a mean-field microkinetic model on r²SCAN+rVV10//rev-vdW-DF2 (worse than guessing on published processes) predicts that three-reactant thermal ALD of molybdenum on the Mo(110) facet, with a Mo(C<sub>6</sub>H<sub>6</sub>)(CO)<sub>3</sub> dose, then an O<sub>2</sub> dose, then a CH<sub>3</sub>OH dose (doses: 10 Pa for 2 s then 100 Pa for 10 s then 100 Pa for 10 s, with 5 s purges) (remark: this model missed its lab check; the model has no sink for the precursor's carbon, so any that stays limits growth; saturation is unsure, as dense layers rebuild the surface; self-limited growth, with solid MoC favoured) has a net Mo growth per cycle (200 °C) of 2.2 atoms/nm².
DFT-r2SCAN predicts that an O atom (bonded to 3 In and 1 Zn; 3.19 Å from the defect) at an O vacancy holding one H (charge -1; as H on metal; the missing O was bonded to 3 In and 1 Zn; nearest metals In at 1.7 Å, In at 2.1 Å, In at 2.5 Å, In at 2.7 Å and Zn at 3.7 Å) in amorphous In-Ga-Zn oxide (In:Ga:Zn = 3:1:2) (remark: not checked against measurements; a learned potential made the glass; it may ionize in a larger cell; metals trap two of the electrons, and in HSE06 such forms are almost never as stable as charge +1; without the cell's charged background, about 0.2 eV higher per unit of positive charge; with the core hole its sign may differ) has an initial-state O 1s binding-energy shift (relative to its element's mean in the defect-free film) of -0.21 eV and an initial-state O 1s binding-energy shift (relative to the same atom without the defect) of -0.07 eV.
DFT-HSE06 gives interstitial Y in diamond cubic Si (Fd-3m) (net spin 1 μB at charge +2 and 2 μB at charge +1) (remark: the spin is unsure) a transition level above valence band (+2/+1) of 0.61 eV and a transition level below conduction band (+2/+1) of 0.53 eV.
HSE06 on r²SCAN geometries predicts that the metal atom (of those within 4 Å) whose 1s level changes most at interstitial H (charge +1) in In-Ga-Zn oxide (amorphous, 1:1:2 metal atomic ratio) (remark: such values missed their lab check; a learned potential made the glass) has a size of the quadrupole coupling C_Q of ⁷¹Ga (mean over 7 sites where that is Ga) of 18.1 MHz, a size of the quadrupole coupling C_Q of ⁷¹Ga (lowest of 7 sites where that is Ga) of 7.2 MHz, a size of the quadrupole coupling C_Q of ⁷¹Ga (highest of 7 sites where that is Ga) of 28.9 MHz and a scatter (1σ) of the size of the quadrupole coupling C_Q of ⁷¹Ga (over 7 sites where that is Ga) of 7.0 MHz.
HISS gives the Ir interstitial in alpha-aluminium oxide (#167) (net spin moment: 1 μB for charge +2, 0 μB for charge +1) (remark: this method missed its lab check) a transition level above valence band (+2/+1) of 5.32 eV and a transition level below conduction band (+2/+1) of 4.12 eV.
transition-state theory on ωB97M-V//r²SCAN+rVV10 with a CCSD(T) cluster correction predicts that the reaction C2H4(g) → C2H4* (addition to dangling bonds; one C atom bonds to each site) at the two atoms of one dimer (bare Ge and bare Ge) on otherwise H-passivated Si(001)-2×1 surface (cell cross-section 2.36 nm² parallel to the surface) (remark: r2SCAN+rVV10 missed its lab check on barriers) has a log10 of the rate constant of crossing the barrier in s⁻¹ (from the adsorbed state, 800 °C) of 10.2 and a log10 of the rate constant of crossing the barrier in s⁻¹ (from the adsorbed state, 1000 °C) of 10.5.
ωB97M-V//ωB97X-D3(BJ) predicts that the gas-phase dissociative ionization e⁻ + BMe2(OMe) → BMe2⁺ + OCH3 + 2 e⁻ (remark: not checked against measurements) has a thermochemical threshold energy at 0 K of 11.72 eV.
non-spin-polarized r²SCAN+rVV10//rev-vdW-DF2 in VASP predicts that the surface reaction SiH<sub>2</sub>F_ads → SiH<sub>2</sub>_ads + F_ads on single-crystal W(110) (remark: the same calculation in rev-vdW-DF2 missed its lab check; these minima needn't be the lowest) has a forward barrier from the local minimum just before the transition state of 0.196 eV and a reverse barrier from the local minimum just after the transition state of 0.293 eV.